Computed values

r2SCAN+rVV10 run on Rb3Ce2PuS6 [C2/m, monoclinic] finished: net magnetization = 0.58 μB per atom
r²SCAN run on TiVP [Pnma] finished: average Bader charge of Ti = 1.28 e, average Bader charge of V = 0.62 e, average Bader charge of P = -1.90 e
r²SCAN run on K6Na15Tl18H [Pm-3, cubic] finished: ΔE_hull = 33 meV/atom, cohesive energy (E_coh) = 1.69 eV atom⁻¹, density ρ = 5.83 g cm⁻³, formation enthalpy with spin-orbit coupling = -0.201 eV atom⁻¹
HSE06 run on Nb2Rh2GaSb [I-42d] finished: calculated E_g^dir = 0.90 eV, calculated SOC-corrected band gap = 0.90 eV, calculated lowest direct bandgap including spin-orbit interaction = 0.90 eV
r²SCAN run on Ta5Mn4Ni [P4/mmm, tetragonal] finished: DOS at the Fermi level (SOC included) = 0.46 per eV per atom, SOC-corrected cohesive energy = 5.62 eV atom⁻¹
r2SCAN+rVV10 run on C2H10GaN [C2/c, monoclinic] finished: N 2p orbital occupancy per atom = 3.6, N 2p-band center vs. VBM (occupied states) = -4.76 eV, H 1s orbital occupancy per atom = 0.8, H 1s-band center vs. VBM (occupied states) = -3.37 eV, Ga 4s orbital occupancy per atom = 0.9, Ga 4s-band center vs. VBM (occupied states) = -4.96 eV
HSE06 run on RbNaGa2Br8 [R-3, rhombohedral] finished: calculated E_g^dir = 4.79 eV, calculated SOC-corrected band gap = 4.63 eV, calculated lowest direct bandgap including spin-orbit interaction = 4.63 eV
r2SCAN+U run on Rb2LiNpCl6 [C2/m, monoclinic] finished: V_zz(Rb) = -1.26 ×10²¹ V/m², asymmetry parameter of the electric field gradient at Rb = 0.30, Rb quadrupolar coupling magnitude = 4.06 MHz, highest nuclear quadrupole resonance frequency of rubidium = 2.06 MHz, V_zz(Li) = 0.013 ×10²¹ V/m², asymmetry parameter of the electric field gradient at Li = 0.91
r²SCAN run on Sc8Ge3Se4S [R-3m, rhombohedral] finished: V_zz(Ge) = 0.54 ×10²¹ V/m², asymmetry parameter of the electric field gradient at Ge = 0.16, Ge quadrupolar coupling magnitude = 2.54 MHz, highest nuclear quadrupole resonance frequency of germanium = 0.422 MHz, V_zz(S) = 0.60 ×10²¹ V/m², asymmetry parameter of the electric field gradient at S = 0.00
r²SCAN run on CsCaAsO4 [P2_1/m, monoclinic] finished: Cs 5p orbital occupancy per atom = 5.9, Cs 5p-band center vs. VBM (occupied states) = -6.20 eV, As 4s orbital occupancy per atom = 0.5, As 4s-band center vs. VBM (occupied states) = -7.43 eV, As 4p orbital occupancy per atom = 1.2, As 4p-band center vs. VBM (occupied states) = -3.81 eV
r²SCAN run on Ca4Mg3Al [P4/mmm, tetragonal] finished: stiffness matrix element C11 = 41.6 GPa, stiffness matrix element C12 = 22.1 GPa, stiffness matrix element C13 = 24.9 GPa, stiffness matrix element C33 = 36.8 GPa, stiffness matrix element C44 = 34.0 GPa, stiffness matrix element C66 = 29.3 GPa
r²SCAN run on Hf2AlSi [P2_1/m, monoclinic] finished: V_zz(Al) = 1.23 ×10²¹ V/m², asymmetry parameter of the electric field gradient at Al = 0.68, Al quadrupolar coupling magnitude = 4.35 MHz, highest nuclear quadrupole resonance frequency of aluminum = 1.21 MHz, V_zz(Si) = 0.65 ×10²¹ V/m², asymmetry parameter of the electric field gradient at Si = 0.20
r2SCAN+rVV10 run on SbTeSe3 [P2_1/m, monoclinic] finished: maximum ρλ over the transport axes = 113 ×10⁻¹⁶ Ω m²
r²SCAN run on V2MoMn3B4 [Amm2, orthorhombic] finished: net magnetization = 0.60 μB per atom
r²SCAN run on PtCu2Au [Fm-3m, cubic] finished: interband imaginary permittivity ε″ at 3 eV = 8.9, interband imaginary permittivity ε″ at 5 eV = 5.4
r²SCAN run on ScZrZn6 [Amm2, orthorhombic] finished: formation energy from the elements = -0.33 eV atom⁻¹